Formula	Space group	Case	measured	Theory	Result
hexagonal Ti3AlB4	P-6m2, no. 187	-	-	r2SCAN meta-GGA	volume 11 Å³ per atom
matlockite-type barium fluoride iodide	-	-	BaIF (P4/nmm): density = 5.45 g/cm³ (Eu-doped)	r2SCAN+rVV10	density 5.50 g/cm³; energy above competing phases -72 meV/atom; cohesive energy 4.76 eV/atom
rhombohedral CsCu2SCl	R-3m, no. 166	element: Cu	-	PBEsol, harmonic	frequency of the lowest optical phonon at the zone's centre by PBEsol (negative if imaginary) 31 cm⁻¹; highest phonon at Γ without the LO shift by PBEsol 440 cm⁻¹; lowest phonon among the waves that double the cell (negative if imaginary) by PBEsol 4 cm⁻¹; most imaginary phonon (negative, or 0 if there is none) by PBEsol 0 cm⁻¹; top of the phonon spectrum by PBEsol 441 cm⁻¹; mean phonon frequency by PBEsol 148 cm⁻¹
Li2Be4Al2B3	I4/mmm	-	-	DFT (PBEsol)	formation energy 0.0 eV per atom
trigonal Pb2(BO3)(IO3)	P3, no. 143	-	-	HSE06 hybrid DFT	calculated band gap 3.7 eV
aluminogermanate sodalite Na4Al3Ge3O12I	-	-	-	HSE06 hybrid DFT	calculated band gap 4.8 eV
Pt3CuAl8	P4/mmm	-	-	r2SCAN meta-GGA	width of the hyperbolic range of photon energy 0.00 eV; chroma C* 32; lightness L* 90; redness a* -4; yellowness b* 32; least plasma energy over polarisations 6.94 eV
RbBO2	R-3c	-	-	DD-r2SCANH with spin-orbit coupling	excess of the least direct gap over the band gap by DD-r2SCANH 0.00 eV
rhombohedral CsYO2	R-3m, no. 166	carriers: electrons	-	PBEsol, with the gap widened to HSE06's	electronic permittivity with the gap widened to HSE06's 3.7; static permittivity with the gap widened to HSE06's 21.5
orthorhombic dirubidium telluride	Pnma, no. 62	-	Rb2Te (phase not stated): band gap = 3.3 eV	HSE06+D3	calculated band gap 2.7 eV
LaThBe2Si2	P-3m1	-	-	r2SCAN meta-GGA	phonon-limited resistivity at 300 K along the best direction in r2SCAN 28.03 μΩ cm; ratio of the highest to the lowest resistivity by direction in r2SCAN 1.38; phonon-limited resistivity at 77 K by Ziman's formula in r2SCAN 3.67 μΩ cm; rise of the phonon-limited resistivity with temperature at 300 K 0.40 % per K; Drude lifetime of the electrons at 300 K in r2SCAN 13.3 fs; plasma energy in r2SCAN 3.46 eV
K3AsO4	Pnma	-	K3AsO4 (phase not stated): density = 2.8 g/cm³ (298 K)	r2SCAN meta-GGA	density 2.94 g/cm³; energy above competing phases -178 meV/atom; cohesive energy 3.98 eV/atom